Calculated properties

| crystal | space group | theory | mean atomic volume [Å³/atom] |
|---|---|---|---|
| AlGaSb2 | P3m1, trigonal | PBE | 30.3 |